First-principles data

Formula & Symmetry & Functional & Shear modulus [GPa] & E [GPa] & Poisson ratio & ρ [g/cc] & Bulk modulus [GPa] & Elastic anisotropy (universal index) \\
\hline
MgAg$_{6}$Al & P4/mmm & r2SCAN meta-GGA & 28.3 & 77.5 & 0.37 & 8.51 & 99.2 & 3.4 \\